| Formula | Space group | Case | Method | Remark | Result |
|---|---|---|---|---|---|
| the gas-phase dissociative ionization e⁻ + NEt3 → CH3CH2N(CH2CH2)CH2CH3⁺ (rearranged) + H + 2 e⁻ | - | parent molecule: triethylamine | CCSD(T)//ωB97X-D3(BJ) | - | E_th (thermochemical, 0 K) 8.69 eV |
| the reaction CH3CH2CH3* → CH3CHCH3* + H* on N/Ti-terminated TiN(100) | - | - | harmonic transition-state theory on r2SCAN+rVV10//rev-vdW-DF2 | the same calculation in rev-vdW-DF2 missed its lab check on barriers | 200 °C forward rate constant, log10(k/s⁻¹) -2.3; 300 °C forward rate constant, log10(k/s⁻¹) 0.2; 400 °C forward rate constant, log10(k/s⁻¹) 1.9; log10 of the backward rate constant in site⁻¹ s⁻¹ at 300 °C and unit coverages 7.0; log10 of the reaction probability per gas-surface collision at 300 °C -11.7 |
| RhCp(CO)2 adsorbed on Rh(111) precovered with 3.8 NH per nm² | - | slab area 1.57 × 10⁻¹⁴ cm² per cell | RPBE//rev-vdW-DF2 | the same calculation in rev-vdW-DF2 missed its lab check on clean surfaces | ΔE_ads (negative for stable adsorption) -0.95 eV |
| amorphous indium-gallium oxide (1:1 In:Ga) | - | In atom (bonded to 6 O; 3.98 Å from the defect) at interstitial H (charge +1; as a hydroxyl; nearest metals Ga at 2.5 Å, Ga at 2.7 Å, In at 2.7 Å, In at 2.7 Å and Ga at 2.8 Å) | r2SCAN | not checked against measurements; a learned potential made the glass; without the cell's charged background, about 0.2 eV higher per unit of positive charge; with the core hole its sign may differ | In 1s binding energy shift in the initial-state approximation, relative to the In mean in the pristine film 0.13 eV; In 1s binding energy shift in the initial-state approximation, relative to the same atom without the defect -0.19 eV |
| complex formation step N₂H₄ + [Ga(H₂O)₆]³⁺ ⇌ [Ga(N₂H₅)(OH)(H₂O)₄]³⁺ + H₂O in aqueous medium | - | ligand, in any protonation state: hydrazine | DLPNO-CCSD(T)/CBS//B3LYP-D4 plus ωB97M-V/SMD solvation with no outer waters | the same calculation in ωB97M-V/SMD missed its lab check; the method's mean absolute error on like measurements is 9.5 log units | log10 of the stability constant at 25 °C 8.0 |
| monoclinic (P21/c) Hf0.5Zr0.5O2 with Ti on 6.25% of the cation sites | - | clamped to the polar phase's (001) plane at -2% biaxial strain, in its own lowest orientation, one quasi-random Hf15Zr15Ti2O64 cell | LDA | not checked against measurements | energy difference from the polar Pca2_1 film, E − E_film(Pca2_1) -39.2 meV per formula unit |
| amorphous SiOCN containing 11 atomic percent hydrogen (modeled as Si₄₀O₄₀N₁₈C₁₀H₁₄) | - | reaction Si-N + HF → Si-F + H-N of one molecule with one Si-N bond, at one 1.72 Å bond picked as typical, with the attacked Si bonded to 2 O and 2 N, and the leaving N to 3 Si at angles of 118° and 118° to the bond, before the molecule comes | r2SCAN+rVV10 | the glass is a bond-switching model | attacked-Si Bader charge 3.19 e; Bader charge on the leaving N atom -2.34 e |
| clean Si(001)-2×1 | - | reaction GaCH3(g) → GaCH3* (adsorption of a growth species), 2.36 nm² cell | HSE06-D3(BJ)//r2SCAN+rVV10 | not checked against measurements | ΔE_ads (negative when energetically favorable) -2.47 eV |
| amorphous indium-zinc oxide (1:1 In:Zn) | - | O atom (bonded to 4 Zn; 3.35 Å from the defect) at an O vacancy holding one H (charge +1; as H on metal; the missing O was bonded to 3 In and 1 Zn; nearest metals Zn at 1.9 Å, In at 2.2 Å, In at 2.6 Å, In at 2.7 Å and Zn at 2.7 Å) | HSE06 on r2SCAN geometries | such values missed their lab check; a learned potential made the glass; the sign means little, as η is near 1 | ¹⁷O C_Q 2.37 MHz |
| atomic oxygen adsorbate on unpassivated InAs(110) | - | 0.64/nm² coverage | HSE06-D3//r2SCAN+rVV10 | the same calculation in r2SCAN+rVV10 missed its lab check; a bond of the surface opens | binding energy to the surface (negative if bound) -3.85 eV; energy of adsorption from half an isolated O₂ molecule -1.13 eV |
| OH-terminated amorphous Al₂O₃ (7.2 OH nm⁻²) | - | O atom (in C2F3O2; bonded to C, and to Al of the surface) of reacted CF3COOH (split into C2F3O2 (on Al) and H (on O)), adsorption density 0.90 nm⁻² | HSE06 ΔSCF on r2SCAN+rVV10 geometries | not checked against measurements; one small patch, and a learned potential made the glass; the surface is metastable, as it has a lower form; other products may be lower | O 1s binding energy shift relative to O bonded to C in gas-phase CF₃COOH -1.60 eV |
| (NH₂ + H)/AlN(10-10) at full coverage (one NH₂ atop each surface Al, one H atop each surface N) | - | band of the wag of NH2 bonded to Al (mixed with the torsion of NH2 bonded to Al; 5 modes per cell) at the reacting site before the step N-H* + MoO2Cl2 → N-MoO2Cl* + HCl, computational cell 0.9 nm² in area | r2SCAN+rVV10 | not checked against measurements; less sure, as it couples to atoms that were held | infrared band strength per cell for out-of-plane polarisation 1.9 km/mol |
| Nb2AlC MAX phase | P63/mmc | - | TASK | not checked against measurements | ρ₀λ product along a (constant mean free path approximation) 9.96 ×10⁻¹⁶ Ω m²; c-axis ρ₀λ figure of merit in the constant-mean-free-path approximation 43.4 ×10⁻¹⁶ Ω m²; ρλ averaged over directions at constant λ 13.4 ×10⁻¹⁶ Ω m² |
| (3 OH + H₂O)/GaN(0001) with one adsorbate atop every surface Ga | - | band of the torsion of OH bonded to Ga (mixed with the Ga-O stretch of OH bonded to Ga; torsion of OH2 bonded to Ga; the highest in wavenumber of 4 such; one mode per cell), computational cell 1.0 nm² in area | r2SCAN+rVV10 | the slab has an unscreened polarization field | harmonic wavenumber 641 cm-1 |
| polar orthorhombic (Pca21) ZrO2 with Ge on 6.25% of the cation sites | - | clamped to the polar phase's (111) plane at +1% biaxial strain, in its own lowest orientation, one quasi-random Zr30Ge2O64 cell | HSE06 on r2SCAN+rVV10 geometries | not checked against measurements | HOMO energy relative to the polar Pca2_1 film, anion-aligned 0.00 eV; ΔE_C relative to the polar Pca21 film (aligned at the anions) 0.00 eV |
| pair of neutral V and Pt atoms in vacuum | - | lowest state identified, atoms colliding head-on, vs. initial relative kinetic energy | scalar-relativistic CCSD(T) | not checked against measurements; lacks spin-orbit coupling, which matters here | minimum approach distance at an energy of 3 eV 1.593 Å; minimum approach distance at an energy of 10 eV 1.468 Å; minimum approach distance at an energy of 30 eV 1.297 Å; minimum approach distance at an energy of 100 eV 1.070 Å |
| epitaxial Nb monolayer with the in-plane lattice constant of its Mo(110) substrate | - | - | RPBE | the added element's arrangement is assumed | WF 4.41 eV |
| reaction Ru(C2H5)Cp(CO)2* + O* → Ru(C2H4)Cp(CO)2* + OH* on Ru(10-15) precovered with 5.9 O per nm² | - | slab area 1.69 × 10⁻¹⁴ cm² per cell | r2SCAN+rVV10//rev-vdW-DF2 | the same calculation in rev-vdW-DF2 missed its lab check on clean surfaces' barriers; the layer rearranges into a higher form than its reference, and a lower one may exist; the search may have missed a lower arrangement of the layer | E_a relative to separately adsorbed reactants 2.10 eV |
| V_O–2F complex near the interface of a-SiO₂ on a-InGaZnO₄ | - | within non-crystalline InGaZnO₄, 2.2 Å from interface no. 2 | r2SCAN | one site in one model; shallow levels aren't counted | equilibrium charge state over the entire bandgap of amorphous InGaZnO₄ 0.00 e |
| the aqueous reaction H2O + SiHF2(OH) → SiF2(OH)2 + H2 | - | undissociated molecules at 1 mol/L in pure water, no explicit solvent | ωB97M-V/SMD//B3LYP-D4 | checked against only a few measurements | free-energy change ΔG from reactants to products at 25 °C -86.0 kJ mol⁻¹; ΔE_elec of reaction -72.6 kJ mol⁻¹ |
| ZnGaInO₄ | P2/m, monoclinic | W at the Ga position (W_Ga), cation-ordered cell, minimum-energy defect configuration for every charge state | HSE06 | not checked against measurements | (2+/+) double donor level above the valence band 2.99 eV; pressure coefficient of ε(+2/+1) − E_V -17 meV/GPa; pressure coefficient of the (+2/+1) transition level relative to the conduction band, as depth below the CBM 40 meV/GPa |
| SiH4 adsorbed on bare Ta(110) | - | coverage 0.81 per nm², reacted: split into SiH (on Ta) and 3 × H (on Ta), 3 Si-H bonds opened | rev-vdW-DF2 | the same calculation in r2SCAN+rVV10 missed its lab check | energy of reactive adsorption from the gas phase, negative for exothermic adsorption -3.95 eV |
| HfO2 | Pca21 | interstitial O, charge +1, spin 1/2, about C1 symmetry, nucleus: O with 3 Hf at 2.06 to 2.16 Å, 3.38 Å from the atom with the most spin | HSE06 | this charge is never the stable one; the electron may be partly the host's own | p-orbital spin population in the atom's PAW sphere 0.019 electrons |
| pristine iridium (111) substrate | - | Cl atom (in Cl2Si; bonded to Si, and to Ir of the surface) of reacted SiH2Cl2 (split into Cl2Si (on Ir) and 2 × H (on Ir)), adsorption density 0.98 nm⁻² | r2SCAN on r2SCAN+rVV10 geometries | other products may be lower | Q_Bader of Cl (ground state) -0.66 e; q_Bader(Cl) with the core hole (hole charge included) -0.07 e; adsorbate's uptake of Bader electrons in response to core ionisation (overstates the charge transfer) 0.70 |